Computed values

When Ge on Co's site in hcp Co in P63/mmc is calculated with RPBE, the local magnetic moment on the solute atom is -0.1 Bohr magnetons and the ΔM_tot (defective minus pristine cell) is -2.9 Bohr magnetons.
When a phosphorus substitutional (PNi) in fcc nickel is calculated with RPBE, the local magnetic moment on the solute atom is 0.0 Bohr magnetons and the ΔM_tot (defective minus pristine cell) is -2.2 Bohr magnetons.